DFT results

Task: estimate the optB88-vdW//rev-vdW-DF2 result for the reaction NbCp2* → Nb(Cp)* + (Cp)* on Si-terminated NbSi2(10-12) (remark: this method puts whole depositions too far uphill).
Answer: reaction energy for separately adsorbed reactants and products -1.13 eV

Q: What does rev-vdW-DF2//r2SCAN+rVV10 give for the reaction MoCl5 → MoCl4* + Cl* at a full inhibitor layer of acetic acid (bound by AcOH → C2H3O2* + ½ H2; 7.2 per nm²) on Pt (111), bare (1.67 nm² cell) (remark: not checked against measurements; a surface atom is drawn up, over an unknown barrier; includes a rearrangement of the surface; the inhibitors move aside, over an unknown barrier)?
A: The reaction energy before product desorption, relative to the separated reactants is 0.15 eV.

Task: estimate the optB88-vdW//r2SCAN+rVV10 result for the reaction Ru(tmm)(CO)3 → C7H5O3Ru* + H* (by C-H scission; Ru(tmm)(CO)3 = tricarbonyl(trimethylenemethane)ruthenium) at a full inhibitor layer of ethanol (bound by EtOH → C2H5O* + ½ H2; 5.4 per nm²), less one molecule per cell, on bare Co(0001) (1.47 nm² cell) (remark: not checked against measurements; the inhibitors move aside, over an unknown barrier; the reference layer relaxed to a lower form).
Answer: reaction energy before product desorption, relative to the separated reactants 0.09 eV

Q: What does r2SCAN+rVV10//rev-vdW-DF2 give for the dissociation of adsorbed RuO2 into adsorbed RuO and O on Ru(10-11) (remark: this method puts whole depositions too far uphill)?
A: The reaction energy for separately adsorbed reactants and products is -0.12 eV.

Q: What does r2SCAN+rVV10//rev-vdW-DF2 give for the reaction BH2OH* → BH2* + OH* on Mo(321) (remark: not checked against measurements)?
A: The reaction energy for separately adsorbed reactants and products is -1.18 eV.

Task: estimate the ωB97M-V//r2SCAN+rVV10 with a CCSD(T) cluster correction result for the etch step (*Si)SiF3 → *SiF + SiF2(g) (SiF2 leaving) on Si(111) with one H on each top Si atom (1.15 nm² cell) (remark: r2SCAN+rVV10 missed its lab check on desorption).
Answer: ΔEr for forming the separated products 2.22 eV and energy change on desorption of the gaseous product 0.24 eV

Q: What does r2SCAN+rVV10 give for the reaction O-Si(OEt)3* → O-Si(OH)(OEt)2* + CH2=CH2 (alkene elimination; following O-H* + Si(OEt)4 → O-Si(OEt)3* + EtOH; the grafted Si is bonded to one O of the surface) on silanol-terminated SiO2(101) in the α-cristobalite structure, αOH = 4.9 OH/nm² (single silanols only) (1.63 nm² cell) (remark: not checked against measurements)?
A: The net reaction energy to the desorbed, separated products is 1.02 eV, the ΔEr at the best site identified, products at infinite separation is 0.88 eV, the pre-desorption reaction energy (to adsorbed products) is 0.70 eV and the ΔE_des of the gaseous product is 0.33 eV.

Q: What does rev-vdW-DF2 give for the dissociation of adsorbed W(C2H5)Cl4 into adsorbed W(C2H4)Cl4 and H on W(110) (remark: this method puts whole depositions too far uphill)?
A: The reaction energy for separately adsorbed reactants and products is -0.85 eV.

Task: estimate the HSE06-D3(BJ)//r2SCAN+rVV10 result for the reaction O-H* + HfCpCl3 → O-Hf(C5H5)Cl2* + HCl (HfCpCl3 = trichloro(cyclopentadienyl)hafnium) at a full inhibitor layer of bis(dimethylamino)dimethylsilane (bound by SiMe2(NMe2)2 + H* → SiC4H12N* + C2H7N; 1.7 per nm²) on a-HfO2 with an OH site density of 6.7 sites/nm² (1.19 nm² cell) (remark: not checked against measurements; one patch of a glass that a learned potential made).
Answer: E(separated products) − E(separated reactants) 0.73 eV

Q: What does RPBE//rev-vdW-DF2 give for the elementary step Al(CH3CH(CH2)CH3)3Br* + TiBr3* → Al(CH3CH(CH2)CH3)2Br* + Ti(CH3CH(CH2)CH3)Br3* on the Al termination of Al3Ti(110) (remark: this method puts whole depositions too far uphill; the program warned about an electronic state)?
A: The reaction energy for separately adsorbed reactants and products is 0.02 eV.

Task: estimate the rev-vdW-DF2 result for the dissociation of adsorbed CH2CNHCH2 into adsorbed CH2CNHCH and H on Rh(111) (remark: not checked against measurements).
Answer: reaction energy for separately adsorbed reactants and products 0.02 eV

Q: What does RPBE//rev-vdW-DF2 give for the reaction MoONCl* → MoOCl* + N* on Mo/N-terminated β-Mo2N(001) (remark: this method puts whole depositions too far uphill)?
A: The reaction energy for separately adsorbed reactants and products is -0.01 eV.

Q: What does rev-vdW-DF2 give for the reaction CH3NH2* → CH3* + NH2* on Si-terminated IrSi(011) (axes b < a < c) (remark: not checked against measurements)?
A: The reaction energy for separately adsorbed reactants and products is -0.64 eV.

Task: estimate the HSE06-D3(BJ)//r2SCAN+rVV10 result for the reaction Sb (adatom) + As (top layer) → Sb (top layer) + As (adatom) (an adatom's exchange into the top layer) on clean InAs (110) facet (1.57 nm² cell) (remark: not checked against measurements).
Answer: reaction energy ΔE 0.37 eV

Q: What does RPBE//rev-vdW-DF2 give for SiBrCl(ads) → SiCl(ads) + Br(ads) on Si-terminated tetragonal MoSi2(112) (remark: not checked against measurements; the surface itself rearranges)?
A: The reaction energy for separately adsorbed reactants and products is -0.40 eV.

Task: estimate the HSE06-D3(BJ)//r2SCAN+rVV10 result for the reaction Ge-H* + SiMe3(NMe2) → Ge-SiMe3* + HNMe2 (SiMe3(NMe2) = (dimethylamino)trimethylsilane) on (2×1)-reconstructed Si0.5Ge0.5(100) with each dimer atom capped by one H (1.22 nm² cell) (remark: not checked against measurements; one random arrangement of the alloy).
Answer: reaction energy before product desorption, relative to the separated reactants -0.67 eV, E(separated products) − E(separated reactants) -0.32 eV and gaseous product desorption energy 0.35 eV

Task: estimate the RPBE//rev-vdW-DF2 result for the reaction TiBr3* → TiBr2* + Br* on N/Ti-terminated TiN(100) (remark: this method puts whole depositions too far uphill).
Answer: reaction energy for separately adsorbed reactants and products 0.34 eV

Q: What does rev-vdW-DF2 give for C2H5 dissociation into CH3 and CH2 on the Ni-terminated (100) surface of δ-Ni2Si (lattice axes b < a < c) (remark: not checked against measurements)?
A: The reaction energy for separately adsorbed reactants and products is 0.41 eV.

Task: estimate the optB88-vdW//rev-vdW-DF2 result for the reaction SiFI3* → SiI3* + F* on Co/Si-terminated CoSi(100) (remark: not checked against measurements).
Answer: reaction energy for separately adsorbed reactants and products 0.20 eV

Task: estimate the rev-vdW-DF2 result for the surface reaction SiClN(CH3)2* → SiN(CH3)2* + Cl* on the Si-terminated PtSi(011) surface (axes b < a < c) (remark: not checked against measurements).
Answer: reaction energy for separately adsorbed reactants and products -0.18 eV

Q: What does optB88-vdW//rev-vdW-DF2 give for formation of cyclo[CH2CH2CH2CHCH]* and H* from cyclo[CH2CH2CH2CH2CH]* on the Ir(111) facet (remark: not checked against measurements)?
A: The reaction energy for separately adsorbed reactants and products is -0.37 eV.

Q: What does rev-vdW-DF2 give for N2* cracking to 2 atomic N* on a CoAl(110) slab with an Al/Co mixed termination (remark: not checked against measurements)?
A: The reaction energy for separately adsorbed reactants and products is -0.65 eV.

Q: What does optB88-vdW//rev-vdW-DF2 give for the reaction Al(C2H5)2(MeCp)* → Al(C2H5)2* + (MeCp)* on Al/Sc-terminated Al3Sc(111) (remark: this method puts whole depositions too far uphill)?
A: The reaction energy for separately adsorbed reactants and products is -0.87 eV.

Q: What does r2SCAN+rVV10 give for the reaction Ru(tmm)(CO)3 → Ru(tmm)(CO)2* + CO (Ru(tmm)(CO)3 = tricarbonyl(trimethylenemethane)ruthenium) at a full inhibitor layer of 3-hexyne (bound by hexyne + H* → C6H11*; 3.0 per nm²), less one molecule per cell, on hydroxylated monoclinic ZrO2(-111), with 4.5 bridging OH per nm² (1.33 nm² cell) (remark: not checked against measurements; the reference layer relaxed to a lower form; the separated products may be too high)?
A: The E(separated products) − E(separated reactants) is 1.61 eV.